Hg2TlAlCl4 [Cm, No. 8]
functional: HSE06
remark: doubtful: it includes the strain energy of another functional's geometry
ΔH_f: -1.10 eV atom⁻¹

C9H6FNO3S [P-1]
functional: HSE12s
remark: doubtful
m_h* (harmonic average over directions): 3.591 m_0

BaSrGe2Se4 [P2/m, No. 10], lattice parameters set to BaSrSn2Se4 values
functional: GLLB-SC
remark: doubtful
m_h* (harmonic average over directions): 0.723 m_0

SrCaY4O8 [Amm2], -1.2% biaxial strain in the (001) plane
functional: PBEsol
calculated min. direct gap: 3.046 eV